Relaxed structures from a DFT study of the fcc Cu(111) / 28.6 O atoms per nm² / fcc Cu(111) junction

They can include metastable forms and reference structures, such as a clean host or a free molecule. Learned potentials proposed many of the starting structures, and made any amorphous part.

The stack (Cu128O19), relaxed in r2SCAN under constraints:
147
Lattice="8.7589 0 0 -4.3794 7.5854 0 0 0 37" pbc="T T F"
Cu 2.92 0 6.5
Cu 7.299 0 6.5
Cu 0.73 1.264 6.5
Cu 5.109 1.264 6.5
Cu -1.46 2.528 6.5
Cu 2.92 2.528 6.5
Cu 0.73 3.793 6.5
Cu 5.109 3.793 6.5
Cu -1.46 5.057 6.5
Cu 2.92 5.057 6.5
Cu -3.65 6.321 6.5
Cu 0.73 6.321 6.5
Cu 1.46 0 8.564
Cu 5.839 0 8.564
Cu -0.73 1.264 8.564
Cu 3.65 1.264 8.564
Cu 1.46 2.528 8.564
Cu 5.839 2.528 8.564
Cu -0.73 3.793 8.564
Cu 3.65 3.793 8.564
Cu -2.92 5.057 8.564
Cu 1.46 5.057 8.564
Cu -0.73 6.321 8.564
Cu 3.65 6.321 8.564
Cu 4.386 0.014 10.578
Cu 2.189 1.26 10.625
Cu 6.593 1.263 10.603
Cu -0.009 2.507 10.63
Cu 4.397 2.533 10.631
Cu 2.205 3.801 10.589
Cu -0.013 5.045 10.599
Cu 4.409 5.05 10.618
Cu -2.184 6.306 10.638
Cu 2.201 6.323 10.611
Cu 0.013 -0.001 10.671
Cu -2.163 3.787 10.702
Cu 2.932 0.041 12.616
Cu 5.127 1.249 12.637
Cu 2.972 2.529 12.621
Cu 0.731 3.836 12.572
Cu 2.919 5.068 12.626
Cu 0.756 6.294 12.567
Cu 7.254 0.002 12.717
Cu 0.695 1.208 12.747
Cu 5.145 3.738 12.729
Cu -3.615 6.357 12.701
Cu 7.296 2.49 12.816
Cu -1.427 5.022 12.807
O 1.376 2.655 14.037
O 4.4 5.127 14.108
O -0.659 6.568 14.116
Cu 1.169 7.365 14.684
Cu 5.807 2.189 14.776
Cu 7.834 0.828 14.95
Cu -0.067 3.353 14.979
Cu -2.115 7.254 15.044
Cu 5.919 4.706 15.081
Cu 2.802 2.542 15.178
Cu 3.014 5.581 15.212
O 0.719 0.284 15.907
O 4.36 2.31 16.12
O -1.353 4.156 16.064
O 1.519 6.033 16.185
Cu 1.043 1.673 17.084
Cu 7.192 2.681 17.145
Cu 4.901 6.503 17.127
Cu 3.857 0.912 17.198
Cu -1.145 5.598 17.183
Cu 2.121 7.406 17.24
Cu 4.464 3.709 17.299
Cu 1.473 4.557 17.256
O 6.987 1.255 18.295
O 1.279 3.055 18.308
O -0.961 7.07 18.278
O 4.734 5.16 18.397
Cu 5.588 1.792 19.369
Cu 2.739 2.717 19.367
Cu 3.29 5.617 19.427
Cu 0.442 6.601 19.375
Cu 8.272 0.825 19.544
Cu -0.002 3.628 19.513
Cu -2.228 7.509 19.54
Cu -2.666 4.689 19.555
O 4.185 2.328 20.431
O 1.859 6.136 20.451
O 0.838 0.382 20.749
O -1.305 4.19 20.699
Cu 3.814 0.946 21.588
Cu 4.5 3.693 21.612
Cu 1.58 4.749 21.614
Cu 2.252 7.512 21.605
Cu -1.094 5.717 21.736
Cu 1.099 1.913 21.761
Cu -1.55 2.69 21.766
Cu 4.994 6.458 21.798
O 7.078 1.193 22.84
O 1.224 3.425 22.804
O -0.992 7.229 22.788
O 4.876 4.959 22.866
Cu -0.176 1.038 24.212
Cu -0.255 3.594 24.216
Cu -2.36 4.831 24.215
Cu 1.94 7.344 24.249
Cu -2.449 7.384 24.217
Cu 4.157 1.071 24.255
Cu 1.996 2.3 24.278
Cu 6.3 2.348 24.289
Cu 4.129 3.546 24.258
Cu 1.966 4.868 24.264
Cu -0.195 6.098 24.26
Cu 4.106 6.142 24.3
Cu 1.217 1.032 26.267
Cu 5.597 1.041 26.307
Cu -0.96 2.309 26.291
Cu 3.419 2.307 26.288
Cu 1.22 3.565 26.312
Cu 5.607 3.576 26.298
Cu -0.97 4.828 26.263
Cu 3.407 4.833 26.312
Cu -3.149 6.1 26.293
Cu 1.228 6.104 26.284
Cu -0.97 7.357 26.307
Cu 3.414 7.37 26.299
Cu 2.67 1.035 28.352
Cu 7.049 1.035 28.352
Cu 0.48 2.299 28.352
Cu 4.86 2.299 28.352
Cu -1.709 3.564 28.352
Cu 2.67 3.564 28.352
Cu 0.48 4.828 28.352
Cu 4.86 4.828 28.352
Cu -1.709 6.092 28.352
Cu 2.67 6.092 28.352
Cu -3.899 7.356 28.352
Cu 0.48 7.356 28.352
Cu -0.25 1.035 30.417
Cu 4.13 1.035 30.417
Cu 1.94 2.299 30.417
Cu 6.32 2.299 30.417
Cu -0.25 3.564 30.417
Cu 4.13 3.564 30.417
Cu -2.439 4.828 30.417
Cu 1.94 4.828 30.417
Cu -0.25 6.092 30.417
Cu 4.13 6.092 30.417
Cu -2.439 7.356 30.417
Cu 1.94 7.356 30.417

The stack (Cu128O19), relaxed in r2SCAN under constraints:
147
Lattice="8.7589 0 0 -4.3794 7.5854 0 0 0 37" pbc="T T F"
Cu 2.92 0 6.5
Cu 7.299 0 6.5
Cu 0.73 1.264 6.5
Cu 5.109 1.264 6.5
Cu -1.46 2.528 6.5
Cu 2.92 2.528 6.5
Cu 0.73 3.793 6.5
Cu 5.109 3.793 6.5
Cu -1.46 5.057 6.5
Cu 2.92 5.057 6.5
Cu -3.65 6.321 6.5
Cu 0.73 6.321 6.5
Cu 1.46 0 8.564
Cu 5.839 0 8.564
Cu -0.73 1.264 8.564
Cu 3.65 1.264 8.564
Cu 1.46 2.528 8.564
Cu 5.839 2.528 8.564
Cu -0.73 3.793 8.564
Cu 3.65 3.793 8.564
Cu -2.92 5.057 8.564
Cu 1.46 5.057 8.564
Cu -0.73 6.321 8.564
Cu 3.65 6.321 8.564
Cu 4.397 -0.001 10.621
Cu 2.193 1.275 10.619
Cu 0.002 2.541 10.605
Cu -2.172 3.777 10.642
Cu 2.21 3.793 10.599
Cu 4.407 5.045 10.61
Cu 0.017 5.086 10.625
Cu -2.174 6.322 10.611
Cu 2.206 6.345 10.627
Cu -4.365 7.565 10.608
Cu 6.58 1.264 10.653
Cu 4.377 2.52 10.66
Cu 2.925 0.029 12.636
Cu 0.726 1.247 12.621
Cu 0.724 3.825 12.608
Cu -1.38 5.077 12.65
Cu 2.966 5.087 12.591
Cu 7.385 0.001 12.735
Cu 5.115 1.26 12.716
Cu 2.888 2.525 12.708
Cu 5.08 3.683 12.684
Cu -3.625 6.344 12.67
Cu 0.753 6.366 12.706
Cu -1.426 2.494 12.75
O 5.861 4.915 14.014
O 2.135 3.155 14.493
O 1.021 6.829 14.594
Cu 0.208 2.468 14.669
Cu 1.634 5.023 14.67
Cu 0.271 0.08 14.774
Cu 6.785 1.08 14.835
Cu 3.767 2.5 15.12
Cu -1.544 4.395 15.147
Cu 4.397 5.173 15.1
Cu -0.726 7.141 15.053
O -2.403 7.528 15.776
O 5.365 1.942 15.921
O -0.084 3.872 16.144
O 2.944 5.48 16.19
Cu -2.66 6.185 17.028
Cu 3.271 7.054 17.044
Cu 2.295 1.23 17.062
Cu 5.557 3.355 17.09
Cu 5.063 0.609 17.168
Cu -0.487 2.425 17.184
Cu 0.149 5.25 17.321
Cu 2.879 4.082 17.358
O 7.902 0.918 18.165
O 5.758 4.809 18.234
O 2.594 2.549 18.337
O 0.529 6.746 18.328
Cu 0.55 0.442 19.247
Cu -1.587 4.331 19.31
Cu 6.651 1.428 19.427
Cu 1.214 3.201 19.366
Cu -0.946 7.122 19.352
Cu 3.994 2.268 19.501
Cu 4.43 5.176 19.462
Cu 1.806 6.181 19.532
O 1.958 0.002 20.343
O -0.18 3.83 20.391
O 5.373 1.908 20.674
O 3.126 5.623 20.695
Cu 2.332 1.364 21.526
Cu -0.506 2.436 21.542
Cu -2.713 6.217 21.521
Cu 0.167 5.203 21.556
Cu 5.1 0.393 21.716
Cu 5.57 3.426 21.711
Cu 2.886 4.114 21.738
Cu 3.362 7.162 21.71
O 7.858 1.112 22.725
O 2.755 2.608 22.796
O 5.675 4.939 22.757
O 0.572 6.48 22.791
Cu 6.39 1.289 24.149
Cu 4.286 2.528 24.145
Cu 2.09 6.32 24.148
Cu 4.184 0.047 24.236
Cu 2.011 1.241 24.193
Cu -0.147 2.563 24.194
Cu 1.994 3.835 24.225
Cu 6.455 3.786 24.215
Cu -0.172 5.037 24.189
Cu 4.189 5.078 24.154
Cu -2.337 6.353 24.192
Cu 4.259 7.582 24.211
Cu 1.308 0.01 26.224
Cu 5.689 0.011 26.229
Cu 3.494 1.28 26.236
Cu 7.868 1.268 26.246
Cu 1.296 2.536 26.247
Cu 5.676 2.527 26.204
Cu -0.88 3.804 26.227
Cu 3.497 3.803 26.228
Cu 1.306 5.072 26.234
Cu 5.677 5.06 26.248
Cu -0.894 6.328 26.247
Cu 3.486 6.321 26.206
Cu 2.751 0.009 28.291
Cu 7.131 0.009 28.291
Cu 0.562 1.274 28.291
Cu 4.941 1.274 28.291
Cu 2.751 2.538 28.291
Cu 7.131 2.538 28.291
Cu 0.562 3.802 28.291
Cu 4.941 3.802 28.291
Cu -1.628 5.066 28.291
Cu 2.751 5.066 28.291
Cu 0.562 6.33 28.291
Cu 4.941 6.33 28.291
Cu 4.211 0.009 30.355
Cu 8.59 0.009 30.355
Cu 2.021 1.274 30.355
Cu 6.401 1.274 30.355
Cu -0.168 2.538 30.355
Cu 4.211 2.538 30.355
Cu 2.021 3.802 30.355
Cu 6.401 3.802 30.355
Cu -0.168 5.066 30.355
Cu 4.211 5.066 30.355
Cu -2.358 6.33 30.355
Cu 2.021 6.33 30.355

The stack (Cu127O19), relaxed in r2SCAN under constraints:
146
Lattice="8.7589 0 0 -4.3794 7.5854 0 0 0 37" pbc="T T F"
Cu 2.92 0 6.5
Cu 7.299 0 6.5
Cu 0.73 1.264 6.5
Cu 5.109 1.264 6.5
Cu -1.46 2.528 6.5
Cu 2.92 2.528 6.5
Cu 0.73 3.793 6.5
Cu 5.109 3.793 6.5
Cu -1.46 5.057 6.5
Cu 2.92 5.057 6.5
Cu -3.65 6.321 6.5
Cu 0.73 6.321 6.5
Cu 1.46 0 8.564
Cu 5.839 0 8.564
Cu -0.73 1.264 8.564
Cu 3.65 1.264 8.564
Cu 1.46 2.528 8.564
Cu 5.839 2.528 8.564
Cu -0.73 3.793 8.564
Cu 3.65 3.793 8.564
Cu -2.92 5.057 8.564
Cu 1.46 5.057 8.564
Cu -0.73 6.321 8.564
Cu 3.65 6.321 8.564
Cu 4.388 0.02 10.578
Cu 2.187 1.268 10.623
Cu 6.593 1.267 10.605
Cu -0.01 2.511 10.631
Cu 4.396 2.539 10.63
Cu 2.203 3.807 10.589
Cu -0.014 5.051 10.601
Cu 4.408 5.056 10.617
Cu -2.185 6.311 10.634
Cu 2.2 6.328 10.611
Cu 0.011 0.006 10.671
Cu -2.163 3.792 10.703
Cu 2.931 0.057 12.604
Cu 5.125 1.266 12.639
Cu 2.973 2.54 12.624
Cu 0.726 3.846 12.574
Cu 2.918 5.076 12.624
Cu 0.756 6.305 12.576
Cu 7.247 0.009 12.722
Cu 5.141 3.755 12.728
Cu -3.614 6.371 12.695
Cu 0.689 1.215 12.754
Cu 7.293 2.499 12.815
Cu -1.431 5.03 12.811
O 1.394 2.657 14.025
O 4.398 5.161 14.101
O -0.697 6.562 14.096
Cu 1.098 7.422 14.693
Cu 5.788 2.227 14.778
Cu 7.775 0.839 14.97
Cu -0.054 3.324 14.979
Cu -2.175 7.245 15
Cu 5.912 4.717 15.08
Cu 2.817 2.684 15.183
Cu 2.989 5.64 15.17
O 0.659 0.254 15.876
O -1.375 4.079 16.044
O 4.391 2.563 16.133
O 1.477 6.057 16.127
Cu 3.878 1.056 17.04
Cu 1.07 1.649 17.02
Cu -1.206 5.605 17.049
Cu 7.146 2.646 17.186
Cu 1.553 4.56 17.179
Cu 4.793 6.567 17.203
Cu 2.011 7.434 17.228
Cu 4.432 3.89 17.406
O -1.054 7.176 17.994
O 1.494 3.02 18.196
O 6.768 1.267 18.351
O 4.596 5.314 18.567
Cu 0.268 6.591 19.135
Cu 2.038 0.089 19.225
Cu 0.041 3.489 19.241
Cu 2.839 2.715 19.449
Cu 8.156 0.791 19.496
Cu 5.422 1.824 19.518
Cu -2.68 4.698 19.499
Cu 2.988 5.569 19.469
O -1.229 4.076 20.421
O 1.409 5.884 20.354
O 0.84 0.424 20.569
O 4.131 2.375 20.753
Cu 1.959 7.345 21.336
Cu 3.695 0.69 21.44
Cu 1.055 2.044 21.434
Cu 7.084 2.647 21.489
Cu 4.145 4.074 21.542
Cu 0.042 5.038 21.797
Cu -3.049 6.31 21.81
O -1.185 6.549 21.84
O 3.923 5.848 21.938
O 1.305 3.669 22.299
O 6.63 1.173 22.509
Cu 5.73 2.527 23.805
Cu -0.84 6.318 23.797
Cu 3.612 6.253 23.813
Cu -0.699 1.24 23.857
Cu 3.574 1.249 23.925
Cu 1.419 2.487 23.899
Cu 3.599 3.723 23.949
Cu -0.826 3.773 23.866
Cu 1.409 5.028 23.854
Cu 5.775 4.983 23.888
Cu 1.353 7.513 23.864
Cu -2.978 7.579 23.953
Cu 0.655 1.245 25.923
Cu 5.057 1.23 25.923
Cu 7.234 2.495 25.903
Cu 5.058 3.745 25.925
Cu 0.656 3.766 25.934
Cu -1.525 5.034 25.909
Cu 2.842 5.04 25.915
Cu 0.653 6.288 25.872
Cu 5.028 6.279 25.93
Cu -1.514 7.539 25.94
Cu 2.865 7.538 25.885
Cu 2.847 2.495 25.954
Cu 2.111 1.232 27.978
Cu 6.491 1.232 27.978
Cu -0.079 2.496 27.978
Cu 4.301 2.496 27.978
Cu 2.111 3.761 27.978
Cu 6.491 3.761 27.978
Cu -0.079 5.025 27.978
Cu 4.301 5.025 27.978
Cu -2.268 6.289 27.978
Cu 2.111 6.289 27.978
Cu -0.079 7.553 27.978
Cu 4.301 7.553 27.978
Cu 3.571 1.232 30.042
Cu 7.95 1.232 30.042
Cu 1.381 2.496 30.042
Cu 5.761 2.496 30.042
Cu -0.809 3.761 30.042
Cu 3.571 3.761 30.042
Cu 1.381 5.025 30.042
Cu 5.761 5.025 30.042
Cu -0.809 6.289 30.042
Cu 3.571 6.289 30.042
Cu -2.998 7.553 30.042
Cu 1.381 7.553 30.042

The stack (Cu129O19), relaxed in r2SCAN under constraints:
148
Lattice="8.7589 0 0 -4.3794 7.5854 0 0 0 37" pbc="T T F"
Cu 2.92 0 6.5
Cu 7.299 0 6.5
Cu 0.73 1.264 6.5
Cu 5.109 1.264 6.5
Cu -1.46 2.528 6.5
Cu 2.92 2.528 6.5
Cu 0.73 3.793 6.5
Cu 5.109 3.793 6.5
Cu -1.46 5.057 6.5
Cu 2.92 5.057 6.5
Cu -3.65 6.321 6.5
Cu 0.73 6.321 6.5
Cu 1.46 0 8.564
Cu 5.839 0 8.564
Cu -0.73 1.264 8.564
Cu 3.65 1.264 8.564
Cu 1.46 2.528 8.564
Cu 5.839 2.528 8.564
Cu -0.73 3.793 8.564
Cu 3.65 3.793 8.564
Cu -2.92 5.057 8.564
Cu 1.46 5.057 8.564
Cu -0.73 6.321 8.564
Cu 3.65 6.321 8.564
Cu 0.006 0.012 10.628
Cu 4.386 0.013 10.649
Cu 6.579 1.238 10.59
Cu 0.028 2.533 10.621
Cu 4.383 2.534 10.625
Cu -2.178 3.785 10.572
Cu 0.037 5.059 10.613
Cu 4.393 5.062 10.619
Cu 2.205 6.312 10.628
Cu -2.184 6.35 10.618
Cu 2.215 1.258 10.654
Cu 2.189 3.786 10.668
Cu -1.471 5.053 12.539
Cu 7.325 2.467 12.58
Cu 5.177 3.807 12.647
Cu 7.304 0.004 12.695
Cu 0.758 1.275 12.69
Cu 5.179 1.34 12.693
Cu 2.947 2.525 12.739
Cu 2.904 4.962 12.672
Cu -3.592 6.353 12.658
Cu 0.762 6.353 12.667
Cu 2.947 0.024 12.756
Cu 0.718 3.786 12.751
O 3.745 6.045 14.091
Cu -1.921 3.613 14.596
O 0.074 3.928 14.641
Cu -0.578 5.68 14.719
O -1.41 7.37 14.728
Cu 4.802 0.382 14.808
Cu 6.975 1.233 14.834
Cu 4.604 2.767 14.752
Cu 1.352 0.481 15.19
Cu 1.701 3.344 15.228
Cu 5.052 5.385 15.218
Cu 2.291 6.222 15.202
O -0.225 1.037 15.987
O 3.25 2.87 16.123
O -2.25 4.844 16.251
O 0.819 6.446 16.316
Cu 3.984 7.19 17.162
Cu 5.607 0.347 17.306
Cu 2.857 1.545 17.337
Cu 0.083 2.31 17.284
Cu 6.218 3.352 17.258
Cu 3.47 4.31 17.255
Cu -2.096 6.202 17.476
Cu 0.642 5.123 17.561
O 5.993 1.849 18.299
O 3.787 5.77 18.352
O 2.518 0.143 18.493
O 0.257 3.636 18.572
Cu 4.639 2.421 19.404
Cu 1.786 3.344 19.536
Cu 2.382 6.218 19.454
Cu -0.436 7.223 19.538
Cu 7.275 1.452 19.57
Cu 5.091 5.354 19.598
Cu 1.189 0.586 19.687
Cu -1.055 4.299 19.692
O 3.295 2.992 20.519
O 1.013 6.748 20.568
O -0.186 1.055 20.825
O -2.37 4.905 20.841
Cu 5.692 0.567 21.718
Cu 2.862 1.631 21.678
Cu 3.531 4.372 21.707
Cu 0.62 5.386 21.723
Cu 0.066 2.575 21.854
Cu 6.177 3.392 21.896
Cu -2.11 6.432 21.863
Cu 3.979 7.143 21.891
O 2.38 0.37 22.9
O 6.047 1.876 22.943
O 0.165 4.087 22.902
O 3.841 5.652 22.967
Cu 0.898 0.509 24.31
Cu 7.553 1.747 24.314
Cu -1.29 4.305 24.318
Cu 5.369 5.543 24.311
Cu 5.287 0.468 24.351
Cu 3.126 1.783 24.353
Cu 0.965 3.01 24.383
Cu 5.267 3.057 24.386
Cu 3.095 4.257 24.353
Cu 0.935 5.578 24.364
Cu -1.224 6.804 24.369
Cu 3.074 6.854 24.393
Cu 2.38 0.49 26.407
Cu 6.766 0.501 26.398
Cu 0.189 1.748 26.369
Cu 4.568 1.759 26.407
Cu 2.392 3.024 26.387
Cu 6.77 3.025 26.391
Cu 0.191 4.283 26.412
Cu 4.579 4.293 26.396
Cu -1.999 5.544 26.367
Cu 2.38 5.55 26.411
Cu 0.2 6.82 26.388
Cu 4.581 6.818 26.39
Cu 3.834 0.495 28.452
Cu 8.214 0.495 28.452
Cu 1.645 1.76 28.452
Cu 6.024 1.76 28.452
Cu -0.545 3.024 28.452
Cu 3.834 3.024 28.452
Cu 1.645 4.288 28.452
Cu 6.024 4.288 28.452
Cu -0.545 5.552 28.452
Cu 3.834 5.552 28.452
Cu -2.735 6.817 28.452
Cu 1.645 6.817 28.452
Cu 0.915 0.495 30.517
Cu 5.294 0.495 30.517
Cu 3.104 1.76 30.517
Cu 7.484 1.76 30.517
Cu 0.915 3.024 30.517
Cu 5.294 3.024 30.517
Cu -1.275 4.288 30.517
Cu 3.104 4.288 30.517
Cu 0.915 5.552 30.517
Cu 5.294 5.552 30.517
Cu -1.275 6.817 30.517
Cu 3.104 6.817 30.517

The stack (Cu126O19), relaxed in r2SCAN under constraints:
145
Lattice="8.7589 0 0 -4.3794 7.5854 0 0 0 37" pbc="T T F"
Cu 2.92 0 6.5
Cu 7.299 0 6.5
Cu 0.73 1.264 6.5
Cu 5.109 1.264 6.5
Cu -1.46 2.528 6.5
Cu 2.92 2.528 6.5
Cu 0.73 3.793 6.5
Cu 5.109 3.793 6.5
Cu -1.46 5.057 6.5
Cu 2.92 5.057 6.5
Cu -3.65 6.321 6.5
Cu 0.73 6.321 6.5
Cu 1.46 0 8.564
Cu 5.839 0 8.564
Cu -0.73 1.264 8.564
Cu 3.65 1.264 8.564
Cu 1.46 2.528 8.564
Cu 5.839 2.528 8.564
Cu -0.73 3.793 8.564
Cu 3.65 3.793 8.564
Cu -2.92 5.057 8.564
Cu 1.46 5.057 8.564
Cu -0.73 6.321 8.564
Cu 3.65 6.321 8.564
Cu 0.026 0.002 10.604
Cu 4.379 0.001 10.624
Cu 2.183 1.247 10.629
Cu 6.59 1.273 10.63
Cu 4.397 2.542 10.588
Cu -2.158 3.79 10.62
Cu 2.178 3.786 10.599
Cu 0.007 5.046 10.639
Cu 4.393 5.064 10.611
Cu 2.198 6.34 10.578
Cu 0.03 2.528 10.702
Cu -2.175 6.324 10.672
Cu 5.166 1.276 12.62
Cu 2.924 2.583 12.568
Cu 5.113 3.816 12.628
Cu 2.95 5.041 12.567
Cu 0.743 6.374 12.616
Cu 2.941 7.58 12.638
Cu -1.418 2.479 12.731
Cu -1.422 5.102 12.707
Cu 5.068 6.335 12.72
Cu -1.493 7.536 12.747
Cu 0.735 1.236 12.811
Cu 0.767 3.768 12.812
O 3.576 1.396 14.023
O -2.161 3.861 14.103
O 1.547 5.305 14.099
Cu 3.382 6.093 14.689
Cu 8.025 0.919 14.776
Cu 2.141 2.096 14.975
Cu 0.099 5.985 15.047
Cu -3.094 7.145 14.957
Cu -0.643 3.443 15.081
Cu 4.998 1.239 15.165
Cu 5.204 4.295 15.209
O -1.445 6.616 15.898
O 0.86 2.916 16.044
O 6.558 0.985 16.092
O 3.698 4.725 16.174
Cu 3.306 0.388 17.102
Cu 0.645 1.437 17.124
Cu -1.655 5.243 17.112
Cu 6.654 2.406 17.243
Cu 1.114 4.334 17.191
Cu 4.311 6.118 17.2
Cu 1.728 7.189 17.215
Cu 3.746 3.259 17.267
O -3.97 7.569 18.23
O 3.633 1.752 18.32
O -1.844 3.86 18.329
O 1.367 5.766 18.325
Cu 7.831 0.514 19.397
Cu 5.054 1.419 19.443
Cu 2.226 2.226 19.433
Cu -0.418 3.27 19.353
Cu 5.532 4.32 19.448
Cu -2.62 7.002 19.356
Cu 2.759 5.313 19.452
Cu -0.032 6.096 19.486
O 6.497 1.084 20.542
O 0.821 2.62 20.507
O 4.181 4.899 20.554
O -1.443 6.375 20.585
Cu 3.23 0.337 21.495
Cu 6.873 2.604 21.522
Cu 3.765 3.412 21.544
Cu 1.054 4.149 21.469
Cu 4.624 6.42 21.513
Cu 1.627 7.196 21.53
O 3.287 1.909 22.439
O 1.083 5.713 22.434
O 0.676 0.179 22.668
O -1.511 3.967 22.672
Cu 2.206 0.108 23.908
Cu -0.051 1.448 23.92
Cu 4.424 1.419 23.935
Cu 2.163 2.719 23.863
Cu 0.021 3.902 23.903
Cu -2.241 5.238 23.92
Cu 2.233 5.213 23.924
Cu -0.03 6.514 23.866
Cu 6.561 0.192 23.992
Cu 6.513 2.663 23.974
Cu 4.369 3.985 23.995
Cu 4.324 6.456 23.972
Cu 3.629 0.13 25.946
Cu 1.44 3.924 25.943
Cu 8.011 0.161 26.011
Cu 1.449 1.42 25.967
Cu 5.811 1.425 25.985
Cu -0.735 2.678 25.982
Cu 3.624 2.671 25.991
Cu 5.82 3.953 26.012
Cu -0.74 5.212 25.966
Cu 3.619 5.22 25.984
Cu -2.926 6.47 25.982
Cu 1.435 6.463 25.989
Cu 0.703 0.149 28.039
Cu 5.082 0.149 28.039
Cu 2.892 1.413 28.039
Cu 7.272 1.413 28.039
Cu 0.703 2.677 28.039
Cu 5.082 2.677 28.039
Cu -1.487 3.941 28.039
Cu 2.892 3.941 28.039
Cu 0.703 5.206 28.039
Cu 5.082 5.206 28.039
Cu -1.487 6.47 28.039
Cu 2.892 6.47 28.039
Cu 2.163 0.149 30.103
Cu 6.542 0.149 30.103
Cu -0.027 1.413 30.103
Cu 4.352 1.413 30.103
Cu 2.163 2.677 30.103
Cu 6.542 2.677 30.103
Cu -0.027 3.941 30.103
Cu 4.352 3.941 30.103
Cu -2.217 5.206 30.103
Cu 2.163 5.206 30.103
Cu -0.027 6.47 30.103
Cu 4.352 6.47 30.103

The stack (Cu126O19), relaxed in r2SCAN under constraints:
145
Lattice="8.7589 0 0 -4.3794 7.5854 0 0 0 37" pbc="T T F"
Cu 2.92 0 6.5
Cu 7.299 0 6.5
Cu 0.73 1.264 6.5
Cu 5.109 1.264 6.5
Cu -1.46 2.528 6.5
Cu 2.92 2.528 6.5
Cu 0.73 3.793 6.5
Cu 5.109 3.793 6.5
Cu -1.46 5.057 6.5
Cu 2.92 5.057 6.5
Cu -3.65 6.321 6.5
Cu 0.73 6.321 6.5
Cu 1.46 0 8.564
Cu 5.839 0 8.564
Cu -0.73 1.264 8.564
Cu 3.65 1.264 8.564
Cu 1.46 2.528 8.564
Cu 5.839 2.528 8.564
Cu -0.73 3.793 8.564
Cu 3.65 3.793 8.564
Cu -2.92 5.057 8.564
Cu 1.46 5.057 8.564
Cu -0.73 6.321 8.564
Cu 3.65 6.321 8.564
Cu 6.567 1.246 10.622
Cu 2.211 1.273 10.627
Cu 0.016 2.542 10.584
Cu 2.221 3.797 10.608
Cu 6.556 3.79 10.605
Cu 4.384 5.048 10.645
Cu 0.005 5.058 10.611
Cu -2.18 6.343 10.589
Cu -4.378 7.583 10.627
Cu 0.021 7.581 10.602
Cu 4.405 2.528 10.695
Cu 2.207 6.325 10.683
Cu 0.772 1.268 12.613
Cu -1.451 2.584 12.567
Cu 0.74 3.807 12.622
Cu -1.427 5.048 12.591
Cu -3.634 6.378 12.626
Cu 2.936 0.022 12.67
Cu 5.109 1.225 12.746
Cu 2.952 2.497 12.732
Cu 2.953 5.106 12.748
Cu 0.681 6.325 12.71
Cu 5.14 3.749 12.808
Cu 2.894 7.548 12.767
O 2.212 3.793 13.991
O 7.854 1.457 14.07
O -2.877 5.176 14.063
Cu -1.063 6.212 14.686
Cu 3.7 1.092 14.77
Cu 1.233 7.137 14.934
Cu 6.314 2.041 14.953
Cu 4.406 5.837 14.962
Cu 0.578 1.244 15.121
Cu 0.864 4.338 15.089
O 2.893 6.534 15.793
O 4.792 2.565 15.862
O 2.131 0.932 16.04
O -0.62 4.839 16.069
Cu 5.188 4.036 16.896
Cu 7.594 0.331 16.974
Cu -0.773 3.306 17.048
Cu 2.535 5.234 17.029
Cu -2.743 7.04 17.03
Cu 4.815 1.285 17.193
Cu 2.056 2.358 17.177
Cu -0.136 6.142 17.278
O -3.155 5.499 17.976
O -0.852 1.776 18.084
O 2.158 3.874 18.204
O 0.203 7.531 18.461
Cu 6.465 2.331 19.098
Cu 0.526 1.277 19.219
Cu 3.602 3.366 19.209
Cu -1.81 5.069 19.196
Cu 4.327 6.088 19.186
Cu 0.827 4.281 19.385
Cu 3.083 0.256 19.535
Cu 1.693 7.15 19.5
O 5.07 2.883 20.178
O -0.56 4.634 20.519
O 3.217 6.806 20.469
O 1.598 0.618 20.581
Cu 4.734 1.469 21.305
Cu 5.405 4.319 21.305
Cu -0.921 3.041 21.426
Cu 2.699 5.296 21.365
Cu 1.933 2.215 21.467
Cu -0.182 6.152 21.503
Cu -0.064 0.578 21.689
O 7.135 1.57 22.33
O 2.185 3.825 22.328
O 4.398 0.112 22.48
O -2.817 5.477 22.605
Cu 0.832 4.13 23.787
Cu -1.285 5.361 23.826
Cu -3.577 6.749 23.821
Cu 7.42 0.325 23.892
Cu 3.008 0.378 23.869
Cu 0.881 1.605 23.866
Cu 5.248 1.635 23.875
Cu -1.328 2.86 23.913
Cu 3.088 2.883 23.851
Cu 5.22 4.121 23.864
Cu 3.054 5.429 23.92
Cu 0.9 6.627 23.894
Cu 0.132 0.342 25.911
Cu 4.504 0.336 25.929
Cu 2.318 1.604 25.906
Cu 6.688 1.605 25.945
Cu 0.132 2.879 25.909
Cu 4.508 2.877 25.887
Cu -2.055 4.134 25.922
Cu 2.314 4.127 25.922
Cu 0.123 5.384 25.881
Cu 4.515 5.402 25.931
Cu -2.061 6.664 25.904
Cu 2.32 6.664 25.922
Cu 1.578 0.339 27.974
Cu 5.958 0.339 27.974
Cu -0.611 1.604 27.974
Cu 3.768 1.604 27.974
Cu 1.578 2.868 27.974
Cu 5.958 2.868 27.974
Cu -0.611 4.132 27.974
Cu 3.768 4.132 27.974
Cu -2.801 5.396 27.974
Cu 1.578 5.396 27.974
Cu -0.611 6.661 27.974
Cu 3.768 6.661 27.974
Cu 3.038 0.339 30.038
Cu 7.418 0.339 30.038
Cu 0.848 1.604 30.038
Cu 5.228 1.604 30.038
Cu -1.341 2.868 30.038
Cu 3.038 2.868 30.038
Cu 0.849 4.132 30.038
Cu 5.228 4.132 30.038
Cu -1.341 5.396 30.038
Cu 3.038 5.396 30.038
Cu -3.531 6.661 30.038
Cu 0.849 6.661 30.038
